First-principles data

aqueous [GaCl3(H2O)] complex, tetrahedral, singlet
functional: ωB97M-V/SMD//B3LYP-D4 with 12 explicit outer waters
total intrinsic atomic orbital charge on the outer waters: 0.21 e

Si(100)-(2×1) with H-Si-Si-H surface dimers, reaction Si-H* + B2H6 → Si-B2H5* + H2 (ligand exchange on a hydrogen-ended surface), 1.18 nm² cell
functional: r2SCAN+rVV10
remark: other bonds change too
zero-point correction to the activation barrier (from the adsorbed state): -0.09 eV
zero-point correction to the transition-state energy (relative to the separated reactants): -0.05 eV
zero-point correction to the reaction energy (from the separated reactants to the separated products): -0.14 eV

a-Al2O3 functionalized with OH at 7.2 groups/nm², N atom (bonded to 2 C and Mo) of intact adsorbed Mo(NMe2)4, coverage 0.90 per nm²
functional: r2SCAN ΔSCF on r2SCAN+rVV10 geometries
remark: its lab check passed, but had no case like this; one small patch, and a learned potential made the glass; the surface is metastable, as it has a lower form; at best metastable, as a reacted form is lower
core-level N 1s binding energy (from the vacuum level of the adsorbate-free surface, calibrated to one measured line): 403.96 eV

atomic C adlayer on the Si/Ti-terminated C54-TiSi2(131) surface (a < b < c), 1.11 nm² cell
functional: RPBE//rev-vdW-DF2
remark: not checked against measurements; the surface itself rearranges; may be far too high, as forms that rebuild the surface were set aside
mean formation energy per adsorbate (10.0 per nm², against CH4(g) and H2(g)): 2.30 eV